Calculated properties

C8H8Cu2N8 in P21/c, no. 14 by r2SCAN+rVV10 → shear modulus of elasticity 10.3 GPa, Young's modulus 28.0 GPa, Poisson ratio 0.36, ρ_calc 2.04 g/cc, K 28.0 GPa, Ranganathan–Ostoja-Starzewski anisotropy index 5.1